Calculated properties

| Crystal | Space group | Case | Functional | Remark | Result |
|---|---|---|---|---|---|
| a 5-atom Sn cluster on α-cristobalite SiO2(101) with 2.4 OSiMe3 and 2.4 OH per nm² | - | lowest form found, unreacted with the surface | rev-vdW-DF2 | the same calculation in r2SCAN+rVV10 missed its lab check; may include a change of the surface itself; includes a change of depth between the clusters | ΔE of fission into supported clusters of size 3 and 2 3.67 eV |
| gaseous Mg(SiH3)Cl | - | name: chloro(silyl)magnesium | G0W0@ωB97X-D3(BJ)//ωB97X-D3(BJ) | - | electron binding energy of occupied level 1, numbered downward from the highest with degenerate levels taken together 9.8 eV |
| ordered Hf0.5Zr0.5O2 | Pc | Ta_Hf-V_O, polar orthorhombic phase, Hf and Zr in alternate (001) planes, charge -2, spin 1/2, on the O site with 1 Hf and 2 Zr at a mean 2.11 Å, about C1 symmetry, nucleus: Ta with 5 O at 2.04 to 2.38 Å and 1 Zr at 2.83 Å, part of the defect and with the most spin | DD-PBE0 on HSE06 geometries | transition-metal guests' couplings missed their lab check; much of the isotropic part may be the PAW potential's error; the PAW potential made test molecules' isotropic parts too large; the orbital term is left out, and may be large; the isotropic part lacks core polarization | ¹⁸¹Ta isotropic hyperfine constant a -157 MHz |
| monoclinic HfO2 | P21/c | N_O-Ta_Hf, O sublattice position coordinated by 3 Hf atoms, mean separation 2.08 Å, total spin magnetization 0 μB (charge state +2), 1 μB (charge state +1) | HISS | one charge is never the lowest (negative U) | generalized coordinate change ΔQ, charge states +2/+1 6.30 amu^½ Å; maximum atomic displacement between charge states +2 and +1 0.98 Å |
| AlN | - | Tc_Al defect, charge -2, spin 2, about Cs symmetry, nucleus: Al with 4 N at 1.81 to 1.92 Å, 3.27 Å from the atom with the most spin, mean of 2 alike | PBEsol on HSE06 geometries | the isotropic part lacks core polarization | ²⁷Al Fermi contact coupling A_iso 4.39 MHz; axial part b of the aluminum-27 hyperfine interaction (A∥ = A_iso + 2b) -0.43 MHz |
| p(2×2)-reconstructed Si(100) (initially bare, buckled dimers) after an uptake of 10.2 Cl atoms nm⁻² | - | one impact of a neutral 5 eV H atom, perpendicular incidence, target point 0.1 Å from the highest Si, line 1.85 Å from Cl lying 1.0 Å above the top and 0.10 Å from Si lying at the top, substrate at 0 K, snapshot at the projectile's force maximum | PBEsol on r2SCAN geometries | not checked against measurements; one trajectory, not a mean | system potential energy measured from that of the unperturbed target and the free projectile 4.57 eV |
| 4H-SiC | - | Si_C-Si_C, energetically preferred configuration in each charge state | DFT-r2SCAN | not checked against measurements | Ω_rel for q = +1 with EF at the valence-band maximum 29.4 Å3; ΔV_rel (q = +1, EF = EC) 29.8 Å3; dΔE_f/dε for (001) in-plane biaxial strain (positive in tension), q = +1, εF = 0 at the VBM -696 meV/%; strain derivative of the defect formation energy for uniaxial stress along [100] (tensile strain positive), charge state +1, EF at the VBM, minimum over defect orientations -339 meV/%; strain coefficient of the formation energy (tension positive) for uniaxial loading along [100] with free lateral relaxation, most positive over orientations, charge +1, Fermi level at EV -158 meV/% |
| Hf0.5Zr0.5O2 (Pca2₁) doped with Sn at 6.25% of the cation sublattice | - | (111)-oriented film at +2% biaxial strain, single Hf15Zr15Sn2O64 special quasirandom structure | r2SCAN+rVV10 | - | ECN(Sn) 6.0; mean bond distance of Sn to its bonded neighbours 2.093 Å; ECN(Hf) 6.6; mean bond distance of Hf to its bonded neighbours 2.137 Å; ECN(Zr) 6.6; mean bond distance of Zr to its bonded neighbours 2.152 Å |
| underdense amorphous InGaZnO4 of density 5.53 g/cm³ | - | Ga atom (neighbours O at 1.83, 1.84, 1.86 and 1.91 Å; nearest metal In at 3.02 Å; 5.27 Å from the defect) at an O vacancy holding one H (charge 0; as H on metal; the missing O was bonded to 1 In and 2 Zn; nearest metals Zn at 1.5 Å, Zn at 2.2 Å, In at 2.3 Å, Ga at 3.0 Å and Zn at 3.4 Å) | HSE06 on r2SCAN geometries | not checked against measurements; a learned potential made the glass; it may ionize in a larger cell; this method's Ga and In couplings were 30 to 70% too small in two measured radicals; the isotropic part lacks core polarization; this form is never the stable one in HSE06 | a_iso for ⁶⁹Ga 45.2 MHz; smallest-magnitude principal value of the ⁶⁹Ga hyperfine tensor 43.0 MHz; ⁶⁹Ga hyperfine principal value (intermediate in magnitude) 43.0 MHz; principal ⁶⁹Ga hyperfine coupling constant of largest magnitude 49.6 MHz |
| reaction Ni(dmap)2* → Ni(dmap)* + dmap* on Ni/Si-terminated NiSi(111) precovered with 13.0 Si per nm² | - | 1.54 nm² cell, dmap: 1-dimethylamino-2-propoxide | optB88-vdW//rev-vdW-DF2 | this method puts whole depositions too far uphill; the surface itself rearranges; the search may have missed a lower arrangement of the layer | ΔEr (each adsorbed species calculated separately) -3.43 eV |
| amorphous In-Zn mixed oxide with a molar In-to-Zn ratio of 2:1 | - | O atom (bonded to 3 In and 1 Zn; 2.85 Å from the defect) at an O vacancy holding two H (charge +2; as one H on metal and a hydroxyl; the missing O was bonded to 2 In and 2 Zn; nearest metals Zn at 2.2 Å, In at 2.2 Å, Zn at 2.3 Å, In at 2.6 Å and In at 2.9 Å) | DFT-r2SCAN | such values missed their lab check; a learned potential made the glass; includes a lasting rearrangement of the glass | ¹⁷O C_Q -3.84 MHz; η (EFG) 0.66 |
| gas-phase formation of Nb(CH3O)4F and HF from Nb(CH3O)3F2 and CH3OH by protonolysis | - | - | ωB97X-D3(BJ) | - | S(products) − S(reactants) at 298 K and 1 bar -16.2 J/(mol K); ΔZPE of reaction -6.1 kJ/mol |
| SiFI3* on Si-terminated HfSi(210) (cell axes b < c < a) | - | - | RPBE//rev-vdW-DF2 | the same calculation in rev-vdW-DF2 missed its lab check on binding energies; an adsorbate has partly split; some starts fell apart, so it may be short-lived | harmonic Gibbs free energy of adsorption at 10 Pa and 200 °C -0.07 eV; harmonic Gibbs free energy of adsorption at 10 Pa and 300 °C 0.18 eV; harmonic Gibbs free energy of adsorption at 10 Pa and 400 °C 0.43 eV |
| amorphous In-Ga-Zn oxide (In:Ga:Zn = 1:4:1) | - | O atom (bonded to 1 In and 2 Ga; 3.71 Å from the defect) at interstitial H (charge +1; as a hydroxyl; nearest metals Ga at 2.4 Å, Ga at 2.4 Å, Zn at 2.4 Å, Ga at 2.8 Å and Zn at 3.1 Å) | LAK on r2SCAN geometries | such values missed their lab check; a learned potential made the glass | ¹⁷O C_Q 5.31 MHz |
| reaction RhCl(CO)2* → Rh(CO)2* + Cl* on Si-terminated MnP-type RhSi(011) (axes b < a < c) precovered with 20.2 Rh per nm² | - | supercell area of 1.58 nm² | RPBE//rev-vdW-DF2 | the surface itself rearranges | saddle-point energy with respect to the gaseous reactant -2.96 eV |
| amorphous In-Zn oxide (In:Zn = 1:5) | - | Zn atom (bonded to 4 O at 1.92 to 1.98 Å) (the lower in coupling of 2 such), defect-free, quenched sample 3 | LAK on r2SCAN geometries | such values missed their lab check; a learned potential made the glass | ⁶⁷Zn quadrupole coupling C_Q (eQV_zz/h) 11.8 MHz |
| TiN(111)/o-Hf0.5Zr0.5O2/TiN(111) capacitor with 5.6 excess O atoms/nm² | - | O atom (bonded to 2 Hf at 1.99 to 2.21 Å and 2 Zr at 2.12 to 2.65 Å; 2.7 Å from the defect's centre; 4.0 Å into the orthorhombic Hf0.5Zr0.5O2 from the electrode's outer plane that the polarization points towards) at H on O's site (1.9 Å into the orthorhombic Hf0.5Zr0.5O2 from the electrode's outer plane that the polarization points towards) in a stack | r2SCAN ΔSCF | atoms' shifts narrowly missed their lab check; one small model of the interface; the oxide has a head-to-head domain wall; the shift's zero is unsure by a few tenths of an eV | O 1s core-level binding-energy shift relative to the mean line 3 to 5.5 Å from the metal in the defect-free orthorhombic Hf0.5Zr0.5O2 -0.51 eV |
| porous organosilicate glass (SiCOH) with a CH3:Si ratio of 2:3 (Si27C18O45H54 model) | - | reaction Si-O + H2S → Si-SH + H-O of one molecule with one Si-O bond, product of attack on a representative 1.61 Å Si–O bond, attacked Si initially coordinated by 4 O, leaving O by 2 Si at 149° to that bond | r2SCAN+rVV10 | the glass is a bond-switching model | Si(attacked)–O(leaving) distance 2.97 Å; distance between the attacked Si and the S of the molecule 2.18 Å; S(molecule)–H(transferred) distance 2.08 Å; r(leaving O···transferred H) 0.98 Å |
| amorphous In-Ga mixed oxide with a molar In-to-Ga ratio of 1:5 | - | Ga atom (bonded to 4 O; 2.70 Å from the defect) at interstitial H (charge +1; as a hydroxyl; nearest metals Ga at 2.4 Å, In at 2.6 Å, Ga at 2.7 Å, Ga at 2.9 Å and Ga at 3.0 Å) | HSE06 on r2SCAN geometries | such values missed their lab check; a learned potential made the glass | NQCC C_Q for Ga-71 15.0 MHz |
| Cu(hfac)(cod) adsorbed on Al-terminated θ-CuAl2(001) precovered with 3.8 CH3 per nm² | - | 1.83 nm² cell, cod: 1,5-cyclooctadiene, hfac: hexafluoroacetylacetonate | optB88-vdW//rev-vdW-DF2 | the same calculation in rev-vdW-DF2 missed its lab check on clean surfaces; the surface itself rearranges; a bond is so stretched that an adsorbate may be little more than its pieces; an adsorbed state may be short-lived; it may split as it lands; the search may have missed a lower arrangement of the layer | E_ads (negative if bound) -3.82 eV |
| perovskite BaTiO3 with 1 K for Ba and 1 Nb for Ti per 8 formula units | - | single SQS realization, lattice and atoms fully relaxed at zero pressure, Cm, axes apc ≤ bpc ≤ cpc | PBEsol on r2SCAN+rVV10 geometries | this method missed its lab check | optical dielectric constant along the a axis 5.90; ε∞ along b 5.90; high-frequency dielectric constant along c 5.84 |
| initially clean Rh(111) after adsorption of 4.0 Br atoms per nm² | - | removal of one surface atom as RhBr3(g), 0.75 nm² supercell | rev-vdW-DF2//r2SCAN+rVV10 | not checked against measurements; an upper bound; its electronic state is in doubt; r2SCAN+rVV10's magnetism here may be an artefact | removal energy at the easiest site found, with any ligands taken from the surface 8.25 eV |
| SiO2 on Si(001) (model 2) | - | Si dangling bond (backed by three Si, a centre of the Pb family) near the interface, 1.2 Å into the Si from interface 2, total charge 0, reaction: Si-H + NH3 → Si-NH2 + H2 | RPBE + transition-state theory with a kT/h prefactor | one path at one site in one model; the bonds that change differ from those named; not checked against measurements | decadic logarithm of the forward rate constant in 1/s, corrected for zero-point energy, at 125 °C -7.7; decadic logarithm of the forward rate constant in 1/s, corrected for zero-point energy, at 400 °C 1.0 |
| clean Pt(111) surface | - | surface Pt atom (bonded to 9 Pt, and to Hf of the adsorbate; 0.1 Å above the adsorbate-free surface's top heavy atom; one of 2 alike) beside intact adsorbed Hf(NMe2)4, surface concentration Γ = 0.94 nm⁻² | r2SCAN ΔSCF on r2SCAN+rVV10 geometries | its lab check passed, but had no case like this | Pt 4f7/2 core-level binding energy (CLBE, Fermi-level reference, aligned to one measured peak) 71.01 eV; binding energy offset of the platinum 4f7/2 photoemission peak from the substrate's own peak -0.05 eV; initial-state contribution to the substrate-referenced platinum 4f7/2 binding-energy shift -0.36 eV; Pt 4f7/2 final-state shift vs. the substrate line 0.31 eV |